Q: What does r2SCAN+U give for the (11-26) surface of NaMgFe(SO4)3 [R3c]?
A: The adsorption energy of CO on a metal or metalloid ion is -0.62 eV.

Q: What does DFT-r2SCAN give for the (10-11) surface of Rb2Pd(BrO3)6 [R-3] (on: cation)?
A: The adsorption energy of CO on a metal or metalloid ion is -0.16 eV, the adsorption energy of H2O on a metal or metalloid ion is -0.56 eV and the adsorption energy of CO on a metal or metalloid ion less that of H2O is 0.40 eV.

Task: estimate the r2SCAN+U result for the V3ErO9(31-1) surface [C2/c].
Answer: adsorption energy of CO on a metal or metalloid ion -1.50 eV

Q: What does DFT-r2SCAN give for the V3MgO9(11-2) surface [C2/c]?
A: The adsorption energy of CO on a metal or metalloid ion is -0.41 eV.

Task: estimate the r2SCAN+U result for the (212) surface of FeO [C2/c] (on: cation).
Answer: adsorption energy of CO on a metal or metalloid ion -0.97 eV

Q: What does DFT-r2SCAN give for the (131) surface of ZnTa2O6 [Pbcn]?
A: The adsorption energy of CO on a metal or metalloid ion is -0.70 eV.

Q: What does r2SCAN+U give for the α-Fe2O3(0001) surface [R-3c] (on: cation)?
A: The adsorption energy of CO on a metal or metalloid ion is -0.63 eV, the adsorption energy of H2O on a metal or metalloid ion is -1.13 eV and the adsorption energy of CO on a metal or metalloid ion less that of H2O is 0.50 eV.

Task: estimate the r2SCAN+U result for the (010) surface of VO [Pmmn] (on: cation).
Answer: adsorption energy of CO on a metal or metalloid ion -1.25 eV, adsorption energy of H2O on a metal or metalloid ion -0.71 eV and adsorption energy of CO on a metal or metalloid ion less that of H2O -0.54 eV

Task: estimate the DFT-r2SCAN result for the double perovskite WNiCa2O6(010) surface.
Answer: adsorption energy of CO on a metal or metalloid ion -0.61 eV

Task: estimate the DFT-r2SCAN result for the (001) surface of Ba5Nb2O9(O2) [C2/c].
Answer: adsorption energy of CO on a metal or metalloid ion -0.30 eV

Q: What does DFT-r2SCAN give for the (100) surface of tetragonal SrSnO3 [I4/mcm] (on: cation)?
A: The adsorption energy of CO on a metal or metalloid ion is -0.27 eV.

Q: What does DFT-r2SCAN give for the (001) surface of Li4AlSbO6 [C2] (on: cation)?
A: The adsorption energy of CO on a metal or metalloid ion is -0.36 eV, the adsorption energy of H2O on a metal or metalloid ion is -1.07 eV and the adsorption energy of CO on a metal or metalloid ion less that of H2O is 0.71 eV.

Task: estimate the DFT-r2SCAN result for the Tb2SrO4(001) surface [Pnma].
Answer: adsorption energy of CO on a metal or metalloid ion -0.43 eV

Task: estimate the r2SCAN+U result for the double perovskite WMnBa2O6(110) surface (on: cation).
Answer: adsorption energy of CO on a metal or metalloid ion -0.30 eV

Task: estimate the r2SCAN+U result for the (110) surface plane of ferrous pseudobrookite (Ti2FeO5).
Answer: adsorption energy of CO on a metal or metalloid ion -0.42 eV

Task: estimate the DFT-r2SCAN result for the TaGaSr2O6(001) surface [I4/m].
Answer: adsorption energy of CO on a metal or metalloid ion -0.57 eV

Task: estimate the DFT-r2SCAN result for the RhSc3O6(111) surface [Ia-3] (on: cation).
Answer: adsorption energy of CO on a metal or metalloid ion -2.06 eV

Q: What does r2SCAN+U give for the (121) surface of LuVO3 [Pnma]?
A: The adsorption energy of CO on a metal or metalloid ion is -0.87 eV.

Task: estimate the DFT-r2SCAN result for the V2MgO6(110) surface [P-1] (on: cation).
Answer: adsorption energy of CO on a metal or metalloid ion -0.49 eV, adsorption energy of H2O on a metal or metalloid ion -1.29 eV and adsorption energy of CO on a metal or metalloid ion less that of H2O 0.80 eV

Q: What does r2SCAN+U with 4 eV on V give for the VBa2O4(011) surface [P21/c] (on: cation, u: V 4)?
A: The adsorption energy of CO on a metal or metalloid ion is -0.25 eV.

Task: estimate the DFT-r2SCAN result for the (100) surface of Ca2Ti3O8 [C2/m] (on: cation).
Answer: adsorption energy of CO on a metal or metalloid ion -0.45 eV, adsorption energy of H2O on a metal or metalloid ion -1.16 eV and adsorption energy of CO on a metal or metalloid ion less that of H2O 0.72 eV